Simulation summary

[r2SCAN+rVV10] Pm-3m ScAl3(100) on Fm-3m LaBi(100): separation work = 1.34 J/m^2, shortest nearest-neighbour distance across the interface = 2.94 Å, contact potential difference Φ(film) − Φ(substrate) = 0.69 eV
[r2SCAN+rVV10] cubic YP (100) on a hexagonal Ti2AlC (0001) substrate: separation work = 2.62 J/m^2, shortest nearest-neighbour distance across the interface = 2.56 Å, contact potential difference Φ(film) − Φ(substrate) = -0.81 eV
[r2SCAN+rVV10] fcc Ni (111) on a tetragonal InGaSb2 (100) [zincblende (110)] substrate (remark: this method failed a lab check: work of separation): separation work = 2.00 J/m^2
[r2SCAN+rVV10] P4/nmm Bi2OS2(001) on I-42d CuInTe2(001): separation work = 0.18 J/m^2, shortest nearest-neighbour distance across the interface = 3.34 Å, interface dipole potential = -0.13 eV
[r2SCAN+rVV10] rhombohedral LaAlO3 (11-20) on a cubic AlSb (110) substrate: separation work = 1.17 J/m^2, shortest nearest-neighbour distance across the interface = 1.79 Å, interface dipole potential = -1.28 eV
[r2SCAN+rVV10] rhombohedral Ni3Se2 (10-11) on a monoclinic Al2O3 (100) substrate (remark: this method failed a lab check: work of separation): separation work = 0.39 J/m^2
[r2SCAN+rVV10] Fd-3m MgSc2S4(110) on Cmcm Ta3N5(001): separation work = 0.93 J/m^2, shortest nearest-neighbour distance across the interface = 2.19 Å, interface dipole potential = 0.56 eV
[r2SCAN+rVV10] Cmce KO(110) on Pnma YScO3(001): separation work = 1.01 J/m^2, shortest nearest-neighbour distance across the interface = 2.19 Å, interface dipole potential = -3.07 eV
[r2SCAN+rVV10] Ca (111) on Y-terminated YB2 (11−21): ideal work of separation (W_sep) = 1.24 J/m^2, work of adhesion (capped at twice the metal surface energy) = 1.12 J/m^2, wetting angle = 0 deg, equilibrium interface separation deq = 2.22 Å
[r2SCAN+rVV10] Na (110) on B-terminated YB2 (0001): ideal work of separation (W_sep) = 2.27 J/m^2, work of adhesion (capped at twice the metal surface energy) = 0.53 J/m^2, wetting angle = 0 deg, equilibrium interface separation deq = 1.92 Å
[r2SCAN+rVV10] Pt (001) on B-terminated ReB2 (0001): ideal work of separation (W_sep) = 3.57 J/m^2, work of adhesion (capped at twice the metal surface energy) = 3.57 J/m^2, wetting angle = 65 deg, equilibrium interface separation deq = 0.75 Å
[r2SCAN+rVV10] orthorhombic Ba2ZnAs2 (010) on a tetragonal HgCdTe2 (100) [zincblende (110)] substrate: separation work = 0.47 J/m^2, shortest nearest-neighbour distance across the interface = 2.66 Å, interface dipole potential = -1.58 eV
[r2SCAN+rVV10] P-3m1 PtSe2(0001) on Pnnm Bi2O2S(110) (remark: this method failed a lab check: work of separation): separation work = 0.34 J/m^2
[r2SCAN+rVV10] orthorhombic ZrPtGe (100) on a t-HfO2 (001) substrate (remark: this method failed a lab check: work of separation): separation work = 2.40 J/m^2
[r2SCAN+rVV10] Sn (100) on Ta-terminated tungsten carbide-type TaN (10−11): ideal work of separation (W_sep) = 2.93 J/m^2, work of adhesion (capped at twice the metal surface energy) = 1.19 J/m^2, wetting angle = 0 deg, equilibrium interface separation deq = 2.41 Å
[r2SCAN+rVV10] orthorhombic ScAlN2 (010) [wurtzite (10-10)] on a tetragonal Ca4Sb2O (001) substrate: separation work = 1.08 J/m^2, shortest nearest-neighbour distance across the interface = 2.52 Å, interface dipole potential = -1.53 eV